First-principles data

* PbCl4 (P-43m, cubic): LDA absorption length at 30.4 nm (TDDFT) 77.8 nm, absorption length at 58.4 nm (TDDFT) 14.0 nm, TDDFT reflectance at 30.4 nm 0.17 %, TDDFT reflectance at 58.4 nm 5.2 %, attenuation length at λ = 30.4 nm normalized to its value at λ = 58.4 nm 5.5